Computed values

## GeSc2SeTe3, neutral Se vacancy in a sheet, 28-atom cell, from the pure elements
PBEsol results
formation energy E_f: 1.33 eV

## Ga5PAs4 [Cm, No. 8], neutral vacancy on the Ga sublattice (site 4 of 5), 30-atom supercell, referenced to the pure elements
PBEsol results
formation energy E_f: 3.14 eV

## SrCa [P4/mmm], neutral Ca vacancy, 32-atom cell, Sr-rich
r2SCAN results
formation energy E_f: 1.10 eV

## ZB indium(III) phosphide, neutral vacancy on the P sublattice, 32-atom host supercell, P-rich regime
r2SCAN results
formation energy E_f: 3.19 eV

## Al2YLuO6 [Imm2, No. 44], neutral vacancy on the Lu sublattice, 40-atom supercell, referenced to the pure elements
AM05 results
remark: doubtful: it includes the strain energy of another functional's geometry
formation energy E_f: 12.73 eV

## NaLiY2Se4 [C2/m], neutral Li vacancy, 32-atom cell, from the pure elements
SevenNet-l3i5+D3(BJ) (machine-learned potential) results
formation energy E_f: 2.38 eV

## SnGe3Se2Te2 [Pm, No. 6], neutral antisite Sn on the Te sublattice (6-fold site), 32-atom supercell, referenced to the pure elements
RPBE results
remark: doubtful: it includes the strain energy of another functional's geometry
formation energy E_f: 1.44 eV

## LaAlO3 (lanthanum aluminum oxide) [Imma, No. 74], neutral vacancy on the La sublattice, 40-atom supercell, referenced to the pure elements
PBEsol results
formation energy E_f: 12.46 eV

## Li2PdH4 [I4/mmm], neutral H interstitial, 28-atom cell, from the pure elements
revTPSS results
remark: doubtful: it includes the strain energy of another functional's geometry
formation energy E_f: 1.36 eV

## Zr2HfSiO8 [Cmmm], neutral Hf vacancy, 48-atom cell, from the pure elements
PBE results
formation energy E_f: 14.24 eV

## Nb2ZrHfO8 [Pm, No. 6], neutral vacancy on the O sublattice (next to 3 Nb and 1 Zr), 24-atom supercell, referenced to the pure elements
SevenNet-0 (machine-learned potential) results
formation energy E_f: 4.37 eV

## InGaAlN3 [P3m1], neutral H interstitial, 24-atom cell, from the pure elements
r2SCAN+rVV10 results
remark: doubtful: it includes the strain energy of another functional's geometry
formation energy E_f: 2.11 eV